Computed values

PBE run on LiBSe2 (Cm) (remark: doubtful: it relaxed to a cell whose proportions differ from the given one's by over 8%) finished: effective mass of electrons = 0.95 m0
PBEsol run on rock-salt strontium sulfide (Fm-3m), pressurized to 1.5 GPa finished: effective mass of electrons = 0.39 m0
LAK run on Sr2CaTi3O9 (P4/mmm), pressurized to 1.5 GPa finished: effective mass of electrons = 0.62 m0
PBE run on Cd2ZnSe3 (I-4m2), +3% biaxial strain in the (001) plane finished: effective mass of electrons = 0.06 m0
rSCAN run on MgCdGa4O8 (F-43m) finished: effective mass of electrons = 0.25 m0
PBE run on lanthanum dititanate pyrochlore finished: effective mass of electrons = 0.91 m0
PBEsol run on PbAl2ZrO6 (P4/mmm) finished: effective mass of electrons = 0.68 m0
PBEsol run on ordered SrZr0.5Ti0.5O3 (I4/m) (remark: doubtful) finished: effective mass of electrons = 0.75 m0